Formula	Symmetry	System	Theory	Result
Cd3SeTe2	I-4m2, no. 119	-	HSE06@PBE	calculated band gap 1.33 eV
Co4NbTi	F-43m, no. 216	neutral Co-on-Nb antisite (CoNb), supercell size: 24 atoms, reference: pure elements	MACE-MPA-0 (machine-learned potential)	formation energy E_f 0.70 eV